First-principles data

| Crystal | Symmetry | System | Theory | Remark | Result |
|---|---|---|---|---|---|
| silver ruthenium oxide Ag4RuO5 | R-3m, no. 166 | - | r2SCAN meta-GGA | - | mean atomic volume 12.6 Å³/atom |
| NiTeO4 | Pnc2 | - | r²SCAN+U | - | largest altermagnetic splitting between spin-up and spin-down bands 0.22 eV; avg. altermagnetic splitting ΔE_avg 0.034 eV; energy of the lowest non-altermagnetic order relative to the lowest altermagnetic order 1.5 meV per magnetic atom |
| yttrium nickel oxide Y3NiO6 | P-1, no. 2 | - | r²SCAN+U | - | calculated VBM–CBM gap 0.76 eV |
| lanthanum gallium oxide LaGa3O6 | Pna2_1, no. 33 | - | r2SCAN meta-GGA | - | calculated direct gap E_g^dir 3.40 eV |
| lead yttrium telluride PbY2Te4 | Pnma, no. 62 | spin polarization neglected | r²SCAN+rVV10 | - | mean atomic volume 34.0 Å³/atom |
| CoNi2 intermetallic | Pnma, no. 62 | - | r2SCAN meta-GGA | - | site magnetic moment (max.) 2.06 μB; magnetisation μ_0M 1.24 T; absolute value of the spin polarization at E_F 69 %; FM stabilisation energy against the most favourable competing order 98 meV per magnetic atom |
| magnesium manganese vanadium oxide Mg2MnVO4 | P2/m, no. 10 | - | r2SCAN meta-GGA | - | modulus of rigidity 104 GPa; modulus of elasticity 260 GPa |
| Ta2WC2 | P4/nmm | - | r2SCAN meta-GGA | - | compression modulus 326 GPa |
| barium tin nitride BaSnN2 | P4/nmm, no. 129 | - | r2SCAN meta-GGA | - | enthalpy of formation -0.36 eV atom⁻¹ |
| C21N | P-1, no. 2 | - | r²SCAN+rVV10 | - | total magnetic moment per atom 0.00 μB/atom |
| Ni4SbAs3 | Cmcm | - | r2SCAN meta-GGA | - | modulus of rigidity 55 GPa; modulus of elasticity 146 GPa |
| lutetium scandium aluminum oxide LuScAl2O6 | Pmc2_1, no. 26 | - | r2SCAN meta-GGA | - | mean atomic volume 9.6 Å³/atom |
| Ti2ReIr intermetallic | Cmcm, no. 63 | - | r2SCAN meta-GGA | - | mean atomic volume 14.8 Å³/atom |
| lanthanum scandium cobalt carbide LaScCo2C2 | P2_1, no. 4 | (1 0 0) face, spin polarization neglected | GGA-PBEsol | - | work function Φ 2.21 eV |
| copper niobium oxide Cu2NbO3 | P4/nmm, no. 129 | - | r2SCAN meta-GGA | - | total magnetic moment per atom 0.00 μB/atom |
| palladium vanadium selenide Pd2VSe6 | P-3m1, no. 164 | - | r2SCAN meta-GGA | the magnetic order is undecided | site magnetic moment (max.) 1.42 μB; magnetisation μ_0M 0.06 T; absolute value of the spin polarization at E_F 34 %; FM stabilisation energy against the most favourable competing order 0.0 meV per magnetic atom |